First-principles data

According to hybrid DFT (HSE06), Ti on Mg's site next to interstitial H in MgO (Fm-3m) (charge -1, spin 1, about C3v symmetry, nucleus: O with 6 Mg at 2.09 to 2.12 Å, 3.61 Å from the atom with the most spin, mean of 3 alike) has a ¹⁷O A-tensor eigenvalue of smallest magnitude of 0.03 MHz, a ¹⁷O A-tensor eigenvalue of intermediate magnitude of 0.07 MHz, a principal component of A(¹⁷O) with the largest absolute value of -0.87 MHz and a core correction A$_{1c}$ to the ¹⁷O Fermi-contact hyperfine coupling of 0.07 MHz.
According to hybrid DFT (HSE06), F on O's site next to Ti on Hf's site in HfO2 (Pca21) (charge 0, spin 1/2, on the O site with 3 Hf at a mean 2.10 Å, about C1 symmetry, nucleus: O with 1 Ti at 2.10 Å and 3 Hf at 2.12 to 2.23 Å, 2.1 Å from the atom with the most spin) (remark: the electron may be partly the host's own) has a ¹⁷O A-tensor eigenvalue of smallest magnitude of -1.56 MHz, a ¹⁷O A-tensor eigenvalue of intermediate magnitude of 4.86 MHz, a principal component of A(¹⁷O) with the largest absolute value of 5.03 MHz and a core correction A$_{1c}$ to the ¹⁷O Fermi-contact hyperfine coupling of 0.43 MHz.
At the hybrid DFT (HSE06) level, a pair made of a gallium atom occupying an aluminum lattice site and hydrogen in an interstitial position in alpha-alumina (R$\bar{3}$c, rhombohedral) (charge 0, spin 1/2, about C3 symmetry, nucleus: O with 4 Al at 1.87 to 1.99 Å and 1 H at 2.02 Å, 2.02 Å from the atom with the most spin, mean of 3 alike) (remark: this charge is never the stable one) shows a ¹⁷O A-tensor eigenvalue of smallest magnitude of -27.1 MHz, a ¹⁷O A-tensor eigenvalue of intermediate magnitude of -27.2 MHz, a principal component of A(¹⁷O) with the largest absolute value of -54.9 MHz and a core correction A$_{1c}$ to the ¹⁷O Fermi-contact hyperfine coupling of 6.87 MHz.
At the hybrid DFT (HSE06) level, Al on Ge's site next to N on O's site in rutile GeO2 (P42/mnm) (charge +1, spin 1/2, about C1 symmetry, nucleus: O with 1 N at 1.42 Å, 1 Al at 1.97 Å and 1 Ge at 2.03 Å, 1.42 Å from the atom with the most spin) (remark: this charge is never the stable one) shows a ¹⁷O A-tensor eigenvalue of smallest magnitude of 3.18 MHz, a ¹⁷O A-tensor eigenvalue of intermediate magnitude of 7.79 MHz, a principal component of A(¹⁷O) with the largest absolute value of -38.6 MHz and a core correction A$_{1c}$ to the ¹⁷O Fermi-contact hyperfine coupling of 8.50 MHz.
According to hybrid DFT (HSE06), a pair made of a calcium atom occupying a gallium lattice site and a tin atom occupying a gallium lattice site in beta-gallium oxide (charge +1, spin 1/2, on the Ga site with 6 O at a mean 2.00 Å and the Ga site with 6 O at a mean 2.00 Å, about C1 symmetry, nucleus: O with 3 Ga at 1.84 to 1.97 Å, 2.78 Å from the atom with the most spin) has a ¹⁷O A-tensor eigenvalue of smallest magnitude of -2.18 MHz, a ¹⁷O A-tensor eigenvalue of intermediate magnitude of -2.46 MHz, a principal component of A(¹⁷O) with the largest absolute value of -38.4 MHz and a core correction A$_{1c}$ to the ¹⁷O Fermi-contact hyperfine coupling of 10.0 MHz.
According to hybrid DFT (HSE06), a cobalt atom occupying a hafnium lattice site in ordered Hf$_{0.5}$Zr$_{0.5}$O$_2$ (Pc, monoclinic) (polar orthorhombic phase, Hf and Zr in alternate (001) planes, charge -2, spin 3/2, about C1 symmetry, nucleus: O with 2 Zr at 2.11 to 2.21 Å, 1 Co at 2.14 Å and 1 Hf at 2.19 Å, 2.14 Å from the atom with the most spin) has a ¹⁷O A-tensor eigenvalue of smallest magnitude of -8.39 MHz, a ¹⁷O A-tensor eigenvalue of intermediate magnitude of -8.58 MHz, a principal component of A(¹⁷O) with the largest absolute value of -15.1 MHz and a core correction A$_{1c}$ to the ¹⁷O Fermi-contact hyperfine coupling of 1.11 MHz.
At the hybrid DFT (HSE06) level, a pair made of a nitrogen atom occupying an oxygen lattice site and a nitrogen atom occupying an oxygen lattice site in monoclinic zirconia (P2$_1$/c, monoclinic) (charge +1, spin 1/2, on the O site with 3 Zr at a mean 2.09 Å and the O site with 3 Zr at a mean 2.09 Å, about C1 symmetry, nucleus: O with 3 Zr at 2.06 to 2.12 Å, 2.74 Å from the atom with the most spin) shows a ¹⁷O A-tensor eigenvalue of smallest magnitude of -3.14 MHz, a ¹⁷O A-tensor eigenvalue of intermediate magnitude of -3.16 MHz, a principal component of A(¹⁷O) with the largest absolute value of -12.2 MHz and a core correction A$_{1c}$ to the ¹⁷O Fermi-contact hyperfine coupling of 2.27 MHz.
According to hybrid DFT (HSE06), a pair made of a lithium atom occupying a zinc lattice site and a magnesium atom occupying a zinc lattice site in zinc oxide (charge 0, spin 1/2, about Cs symmetry, nucleus: O with 1 Li at 1.88 Å and 3 Zn at 1.94 to 1.95 Å, 3.41 Å from the atom with the most spin, mean of 2 alike) has a ¹⁷O A-tensor eigenvalue of smallest magnitude of 1.03 MHz, a ¹⁷O A-tensor eigenvalue of intermediate magnitude of 1.05 MHz, a principal component of A(¹⁷O) with the largest absolute value of -8.43 MHz and a core correction A$_{1c}$ to the ¹⁷O Fermi-contact hyperfine coupling of 2.60 MHz.